First-principles data

Formula	Symmetry	Case	Method	Remark	Result
PbBaN2C2S2Cl2	Pm	-	DFT-LDA	doubtful	hole mass (harmonic mean over directions) 0.950 m_e
NbHf2TiO8	C2/m	V(Hf)⁰ center, 36-atom host supercell, chemical potentials taken from the elemental phases	DFT-LDA	doubtful	formation energy 7.9 eV
Ba2SrCdGe4Si	Cm	-	DFT (PBEsol)	-	energy of mixing from Sr3CdGe4Si and Ba3CdGe4Si in the Cm structure 2.208 meV/atom
In6Au6Zr3Hf	I-42m	-	DFT (PBE)	-	density 11.78 g/cm³; mean distance to the nearest neighbour 3.036 Å; lattice constant a 6.093 Å; lattice constant c 17.65 Å; mean distance from Zr to its 12 nearest neighbours 3.066 Å; mean distance from Hf to its 12 nearest neighbours 3.087 Å
MoTiS2Se2	P3m1	-	GFN1-xTB (tight binding)	doubtful: it relaxed to a cell whose proportions differ from the given one's by over 8%	density of states within about 0.4 eV of the Fermi level 0.516 states/eV per atom
rutile magnesium difluoride	-	V(Mg)⁰ center, 24-atom supercell at -2.4% (001) epitaxial strain	DFT (PBEsol)	-	net spin moment of the cell 2 μB; largest spin moment on one atom 0.397 μB
IrRu3O8	Cmmm	vanadium dopant on a Ru site (site 2 of 2), sublattice concentration 1/6	DFT (PBE)	-	density of states within about 0.4 eV of the Fermi level 0.607 states/eV per atom; spin polarisation near the Fermi level 5.81 %; net spin moment of the cell 0.192 μB; largest spin moment on one atom 0.305 μB
GeSiO4(010) surface	Pc	film thickness 7.1 Å	DFT (PBE)	-	electron affinity 5.0 eV